r2SCAN+SOC run on (101)-oriented tetragonal MoIr3Al2 surface [P4/mmm], slab thickness = 13.8 Å finished: surface energy = 2.78 J/m²
r2SCAN+SOC run on TiPt3Si3Ge [Pm], neutral Si vacancy (next to 5 Pt, 2 Si and 1 Ti), 32-atom cell, from the pure elements (remark: doubtful: it includes the strain energy of another functional's geometry) finished: formation energy = 0.66 eV
HSE06 hybrid DFT run on tetragonal TiWCr2N2 [P4mm] (remark: doubtful: it includes the strain energy of another functional's geometry) finished: formation energy = -0.36 eV per atom
PBEsol+D3(BJ) run on GeC2Sn3Si2 [P1] (remark: doubtful: it includes the strain energy of another functional's geometry) finished: formation energy = 0.41 eV per atom
SevenNet-0 (machine-learned potential) run on MgCu2GeO4 [I-4] finished: volume = 12.2 Å³ per atom
GGA-PBEsol run on orthorhombic Ti3Ir [Immm], neutral vacancy on the Ir sublattice (V_Ir), 36-atom host supercell, Ti-rich regime finished: formation energy = 1.42 eV
r2SCAN meta-GGA run on orthorhombic Zr3Ni4Sb2As2 [Fmm2], neutral Li in an interstitial position (Li_i), calculated in a cell of 33 atoms finished: largest shift of a host atom = 0.068 Å
PET-OMat-S (machine-learned potential) run on D03 Fe3Ga, substitutional Zn impurity at the Ga site (Zn_Ga), substitution level 1/8 finished: substitution energy = 0.60 eV
GGA-PBEsol run on HfCoSn [P-62c], neutral Hf-on-Co antisite (10-fold site), 36-atom cell, from the pure elements finished: formation energy = 3.33 eV
TM run on (010)-oriented orthorhombic In4GaP4Sb surface [Imm2], slab thickness = 4.2 Å finished: ionization potential = 4.61 eV
HSE06+D3(BJ) run on tetragonal Y2O2BrI [P4mm], neutral vacancy on the Br sublattice (V_Br), calculated in a cell of 48 atoms finished: calculated widest gap near the Fermi level = 2.702 eV, calculated gap between filled and empty levels = 1.112 eV, net spin moment of the cell = 1 μB, largest spin moment on one atom = 0.062 μB
HSE12s run on Cd6SSe5 [P31m], (10-10) surface, 6.4 Å film finished: calculated smallest direct gap = 2.692 eV